With GFN1-xTB (tight binding), we obtain for Mo2NbS3Se3 (P3m1, #156) (ε_[1-100] = -1%, uniaxial) (remark: doubtful: it relaxed to a cell whose proportions differ from the given one's by over 8%) an average volume per atom of 17.8 Å³ per atom.

Calculations on C2FeMn5 (Pmn21, #31) with PBEsol yield a density of states within about 0.4 eV of the Fermi energy of 1.148 states/eV per atom.

Calculations on BrCsO3U (P21/m, #11) (ε_[010] = +1%, uniaxial) with HSE06 yield a computed bandgap energy of 3.58 eV.

Calculations on Sc2TiO5 (Cmcm) (+2.4% biaxial strain in the (001) plane) with r2SCAN (remark: doubtful: two programs disagree under PBEsol) yield an electron effective mass m* of 6.70 mₑ.